DFT results

- H interstitial near the amorphous La2O3/amorphous SiO2 interface, located 1.6 Å from interface 2 within a-La2O3, at q = +1 bonded to 1 La + 1 O, at q = -1 bonded to 4 La, EF at the amorphous La2O3 VBM, vs molecular H2: DFT (r2SCAN) (remark: one site in one model; the H stays a proton, with its electrons on the stack's own atoms; not checked against measurements) E^f (q = 0) 1.17 eV
- HfO2, O recoil, monoclinic baddeleyite, a < b < c, β = 99°, PKA site CN = 4 (Hf), N = 192 atoms, T = 0 K, recoil angle ≈ 3° to [100] and 61° to a bonded neighbor's direction, O atom 2.8 Å ahead at impact parameter 1.1 Å, E_PKA = 42.8 eV, one MD run: r²SCAN molecular dynamics residual Hf vacancy count 0.00, residual O vacancy count 1, residual misplaced atom count (interstitial, shifted or anti-site) 2, number of atoms that replaced another atom of the same element 0.00, distance between the initial and final positions of the primary knock-on atom (PKA) 7.1 Å
- a single Pt adatom on bare Ge(100), with buckled dimers (p(2×2)): r²SCAN+rVV10 (remark: this method missed its lab check on metal adatoms; a lower site may have been missed; the adatom is metastable, as it's lower once it enters or rearranges the surface) energy change on adsorbing an isolated atom on the surface (negative if bound) -5.140 eV
- HN(CH3)2(ads) → N(CH3)2(ads) + H(ads) on the Pt(111) surface: RPBE//rev-vdW-DF2 Ea from the adsorbed reactant 1.27 eV, energy of the activated complex relative to the reactant in the gas phase 0.78 eV
- theta-Al2O3, vacancy–H defect pair (Va_Al–H_i), charge +1, spin 3/2, on the Al site with 4 O at a mean 1.77 Å, about Cs symmetry, nucleus: O with 3 Al at 1.80 to 1.94 Å, 4.76 Å from the atom with the most spin, mean of 2 alike: hybrid DFT (HSE06) isotropic hyperfine interaction with the oxygen-17 nucleus -13.8 MHz, anisotropic ¹⁷O hyperfine coupling constant b (A∥ = a + 2b) -25.8 MHz, ¹⁷O nuclear quadrupole coupling e²Qq/h -6.51 MHz, nuclear quadrupole coupling asymmetry η 0.44, N↑ − N↓ in the atom's Voronoi cell 0.470 electrons, l = 0 projected spin population in the atom's PAW sphere 0.009 electrons
- amorphous mixed oxide of indium, gallium and zinc in the atomic proportions 1:1:2, O atom (bonded to 2 Ga and 1 Zn; 3.30 Å from the defect) at an O vacancy (charge +2; the missing O was bonded to 2 In and 1 Ga; nearest metals In at 2.3 Å, In at 2.3 Å, Ga at 3.2 Å, Ga at 3.3 Å and Ga at 3.3 Å): DFT (r2SCAN) (remark: such values missed their lab check; a learned potential made the glass; includes a lasting rearrangement of the glass) nuclear quadrupole coupling constant C_Q of ¹⁷O 5.71 MHz, asymmetry parameter of the nuclear quadrupole interaction 0.78
- polar o-Hf0.5Zr0.5O2 with 6.25% of the cations replaced by Mg and 3.12% of the O sites left vacant as compensation, Hf15Zr15Mg2O62 SQS supercell, one configuration, matched to the polar phase's (001) plane at 0% biaxial strain, own lowest-energy orientation: DFT (PBEsol) (remark: not checked against measurements) energy difference from the polar Pca2_1 film, E − E_film(Pca2_1) 0.0 meV per formula unit
- wurtzite GaN (P63mc), W on Ga's site, charge +1, spin 1, about C3v symmetry, nucleus: N with 3 Ga at 1.98 Å and 1 W at 2.03 Å, 2.03 Å from the atom with the most spin: PBEsol on HSE06 geometries a_iso(¹⁴N) -2.55 MHz, dipolar hyperfine coupling T of ¹⁴N (A∥ = A_iso + 2T) -0.93 MHz, ¹⁴N nuclear quadrupole coupling constant -0.30 MHz, N↑ − N↓ in the atom's Voronoi cell 0.096 electrons
- the reaction SiCl2F* → SiClF* + Cl* on Si-terminated Mo5Si3(110): RPBE//rev-vdW-DF2 Ea from the adsorbed reactant 0.16 eV
- reaction of the NH2O⁻ anion with SiH2(GeH3)–GeH3 (model compound for SiGe) that cleaves the Si–Ge linkage in water, associative pathway, 3 additional explicit waters, etchant concentration 1 mol/L: ωB97M-V/SMD//B3LYP-D4 (remark: this method missed its lab check; ωB97M-V's barriers for Ge and SiGe are far above those from measured etch rates) gas-phase electronic energy term in the Gibbs free energy barrier ΔG‡ at 25 °C -72.9 kJ mol⁻¹, ZPE correction to the activation free energy at 25 °C -5.8 kJ mol⁻¹, thermal enthalpy term in the activation free energy at 25 °C 2.4 kJ mol⁻¹
- a bilayer of GaSe-type Ga2SSe (S-Ga-Ga-Se from the bottom) on SnS2 in AbC AccA stacking, sites lettered from the bottom, anions in capitals, strained to a common lattice: HSE06 on r²SCAN+rVV10 geometries (remark: not checked against measurements) VBM relative to the vacuum level above (at 0.21 of the way from Γ to K) -6.380 eV, layer 1 contribution to the VBM (layers counted from the bottom) 7 %, layer 2 contribution to the VBM (layers counted from the bottom) 93 %, CBM energy at the M point referenced to the top-surface vacuum level -4.723 eV, layer-projected weight of the conduction band minimum (CBM) on layer 1 from the bottom 98 %, layer-projected weight of the conduction band minimum (CBM) on layer 2 from the bottom 2 %
- the reaction Al(iPr-amd)Cl* → AlCl* + iPr-amd* on Al/Cu-terminated η2-CuAl(001) (axes b < c < a), iPr-amd: N,N'-diisopropylacetamidinate: rev-vdW-DF2 (remark: this method puts whole depositions too far uphill) reaction energy E_rxn, non-interacting separate adsorbates 0.40 eV
- cubic La2O3, Mg atom occupying a La lattice site (MgLa), at the 8a Wyckoff position, CN = 6 (O), d_avg = 2.45 Å, Δμi = 0 for all exchanged species, referenced to the pure elements: hybrid DFT (HSE06) (remark: a hybrid suits this metal reservoir poorly; not checked against measurements) ΔHf (EF = E_VBM + Eg/2) 4.50 eV, q minimizing the formation energy E_f(q) at EF = Eg/2 above the VBM -1 e, E_f(q = +2, EF = E_VBM) 3.53 eV, E_f(q = +1, EF = E_VBM) 4.36 eV, E_f(q = -1, EF = E_VBM) 6.97 eV
- amorphous MgSiO3, reaction Mg-O + NH3 → Mg-NH2 + H-O of one molecule with one Mg-O bond, at one 1.91 Å bond picked for a low transition state, with the attacked Mg bonded to 5 O, and the leaving O to 1 Si and 2 Mg at angles of 88° and 170° to the bond: r²SCAN on r²SCAN+rVV10 geometries (remark: barely checked against measurements; a learned potential made the glass; other bonds change too; probably about 0.2 eV too low, to judge by coupled cluster on molecules; the search is unsure in glasses with a metal; includes the molecule's move from another atom, where it may react more easily; the attacked bond doesn't fully break) transition-state energy above the molecule's lowest state beside the bond 1.21 eV
- periodic (001) heterostructure of alternating SrTiO3 and CaTiO3 perovskite layers, 1 and 3 cation planes in turn, stress-free, space group Pmc21, pseudocubic axes a ≤ b, single domain at 0 K and fixed strain: r²SCAN+rVV10 with PBEsol's Born charges and ε∞ (remark: this method missed its lab check; omits the quantum motion that keeps real SrTiO3 non-polar) dielectric constant perpendicular to the layers from a finite difference between ±1 MV/cm 181, field-induced out-of-plane polarization at 1 MV/cm 15.96 μC/cm², stored energy density U at 1 MV/cm along the stacking direction 6.15 J/cm³
- tetragonal In (I4/mmm), body-centered tetragonal, relaxed shear in the (011)[100] system: DFT (r2SCAN) (remark: in r2SCAN the structure is unstable, or nearly so, even before it's strained) linear-elastic shear modulus 6.0 GPa